Crystal; Case; Method; Remark; Thermochemical threshold energy at 0 K [eV]
the gas-phase ion-pair formation e⁻ + i-C3F7I → CF3CICF3⁺ + F⁻ + e⁻; parent molecule: heptafluoro-2-iodopropane; r2SCAN-D4//ωB97X-D3(BJ); not checked against measurements; 10.27
the gas-phase dissociative electron attachment e⁻ + SiF(NMe2) → Si(NMe2) + F⁻; -; ωB97M-V//ωB97X-D3(BJ); not checked against measurements; 3.07
the gas-phase dissociative ionization e⁻ + HCNH → HCN + H⁺ + 2 e⁻; parent molecule: iminomethyl radical; CCSD(T)//ωB97X-D3(BJ); not checked against measurements; 14.31
formation of the SeH⁺/Br⁻ ion pair in electron collisions with free SeHBr molecules; -; B2GP-PLYP-D3(BJ)//ωB97X-D3(BJ); not checked against measurements; 8.51
the gas-phase ion-pair formation e⁻ + TaO(OH)3 → Ta(OH)3⁺ + O⁻ + e⁻; -; r2SCAN-D4//ωB97X-D3(BJ); not checked against measurements; 12.95
electron-attachment-induced cleavage of vapor-phase CF₃CH₂CHF₂ into neutral CHF₂CHCF₃ and the atomic hydrogen anion; parent molecule: 1,1,1,3,3-pentafluoropropane; B2GP-PLYP-D3(BJ)//ωB97X-D3(BJ); not checked against measurements; 3.86
electron-attachment-induced cleavage of vapor-phase GaHBr into neutral GaBr and the atomic hydrogen anion; -; B2GP-PLYP-D3(BJ)//ωB97X-D3(BJ); not checked against measurements; 0.42
gas-phase dissociative ionization e⁻ + Si(nPr)(OMe) → Si(nPr) + OCH3⁺ (rearranged) + 2 e⁻; -; r2SCAN-D4//ωB97X-D3(BJ); not checked against measurements; 11.87
gas-phase ion-pair formation e⁻ + dmp → (CH3)2NCH2CH2⁺ (rearranged) + CH2⁻ + e⁻; parent molecule: 3-dimethylaminopropyl radical; ωB97M-V//ωB97X-D3(BJ); not checked against measurements; 8.22
the gas-phase dissociative ionization e⁻ + CHCl3 → CCl3 + H⁺ + 2 e⁻; -; B2GP-PLYP-D3(BJ)//ωB97X-D3(BJ); this method's mean absolute error is over its lab check's limit; 17.43
the gas-phase dissociative electron attachment e⁻ + ZnHF → ZnF + H⁻; -; PBE0-D3(BJ)//ωB97X-D3(BJ); not checked against measurements; 2.73
electron-attachment-induced cleavage of vapor-phase CH₂FO into neutral HCOF and the atomic hydrogen anion; parent molecule: fluoromethoxy radical; CCSD(T)//ωB97X-D3(BJ); not checked against measurements; -0.36
gas-phase dissociative ionization e⁻ + Mo(NtBu)(NH2)2 → Mo(NH2)2⁺ + NtBu + 2 e⁻; -; PBE0-D3(BJ)//ωB97X-D3(BJ); "not checked against measurements; a ground state's spin is unsure"; 11.01
gas-phase ion-pair formation e⁻ + Ru(dmbd)(CO)3 → Ru(dmbd)(CO)2⁻ + CO⁺ + e⁻; dmbd: 2,3-dimethylbutadiene; ωB97M-V//ωB97X-D3(BJ); not checked against measurements; 14.72
gas-phase dissociative electron attachment e⁻ + CH3C≡CH → C2H⁻ + CH3; parent molecule: propyne; r2SCAN-D4//ωB97X-D3(BJ); not checked against measurements; 2.32
gas-phase dissociative electron attachment e⁻ + MoCl4(PMe3) → MoCl4⁻ + PMe3; -; r2SCAN-D4//ωB97X-D3(BJ); not checked against measurements; -1.12
the gas-phase ion-pair formation e⁻ + SnF(OH) → SnF⁺ + OH⁻ + e⁻; -; B2GP-PLYP-D3(BJ)//ωB97X-D3(BJ); not checked against measurements; 9.60
gas-phase dissociative ionization e⁻ + SbH2(SiMe3) → SbH2⁺ + SiMe3 + 2 e⁻; -; PBE0-D3(BJ)//ωB97X-D3(BJ); not checked against measurements; 11.32
the gas-phase ion-pair formation e⁻ + CF3CH2I → CF3CHI⁺ + H⁻ + e⁻; parent molecule: 1,1,1-trifluoro-2-iodoethane; ωB97M-V//ωB97X-D3(BJ); not checked against measurements; 12.39
the gas-phase ion-pair formation e⁻ + SbH2(NH2) → SbH(NH2)⁺ + H⁻ + e⁻; -; ωB97M-V//ωB97X-D3(BJ); not checked against measurements; 9.16
gas-phase dissociative ionization e⁻ + CoCl2(NHMe2) → CoCl2 + HNMe2⁺ + 2 e⁻; -; r2SCAN-D4//ωB97X-D3(BJ); not checked against measurements; 9.27
dissociative ionization of gaseous PH₂Cl into PH₂ + Cl⁺ + 2 e⁻ by electron impact; -; r2SCAN-D4//ωB97X-D3(BJ); not checked against measurements; 16.28
the gas-phase dissociative ionization e⁻ + TiF4(PMe3) → TiF4 + PMe3⁺ + 2 e⁻; -; PBE0-D3(BJ)//ωB97X-D3(BJ); not checked against measurements; 8.30
gas-phase dissociative electron attachment e⁻ + MnMe(CO)4 → MnMe(CO)3⁻ + CO; -; r2SCAN-D4//ωB97X-D3(BJ); "not checked against measurements; the double hybrid and the other functionals disagree"; -0.38
the gas-phase dissociative electron attachment e⁻ + AlMe2(O2CH) → AlMe(O2CH)⁻ (rearranged) + CH3; -; r2SCAN-D4//ωB97X-D3(BJ); not checked against measurements; 2.51
gas-phase ion-pair formation e⁻ + ZrCl3(dmp) → ZrCl2(dmp)⁺ + Cl⁻ + e⁻; dmp: 3-dimethylaminopropyl; ωB97M-V//ωB97X-D3(BJ); not checked against measurements; 6.97
the gas-phase dissociative ionization e⁻ + ZrMe2 → ZrMe + CH3⁺ + 2 e⁻; -; PBE0-D3(BJ)//ωB97X-D3(BJ); "not checked against measurements; a ground state's spin is unsure"; 13.06
the gas-phase dissociative electron attachment e⁻ + FeCpMe(CO) → FeCp(CO)⁻ + CH3; -; r2SCAN-D4//ωB97X-D3(BJ); not checked against measurements; 1.01
gas-phase dissociative electron attachment e⁻ + AlMe(OtBu) → AlMe + OtBu⁻; -; B2GP-PLYP-D3(BJ)//ωB97X-D3(BJ); not checked against measurements; 1.71
gas-phase dissociative electron attachment e⁻ + CF3CH=CHF → CF3⁻ + CHF=CH; parent molecule: (E)-1,3,3,3-tetrafluoropropene; B2GP-PLYP-D3(BJ)//ωB97X-D3(BJ); not checked against measurements; 3.05
gas-phase dissociative ionization e⁻ + TiMeCl3 → TiMeCl2 + Cl⁺ + 2 e⁻; -; B2GP-PLYP-D3(BJ)//ωB97X-D3(BJ); not checked against measurements; 17.22
the gas-phase dissociative electron attachment e⁻ + IrCp(PF3) → Ir(PF3)⁻ + Cp; -; PBE0-D3(BJ)//ωB97X-D3(BJ); "not checked against measurements; a ground state's spin is unsure"; 2.14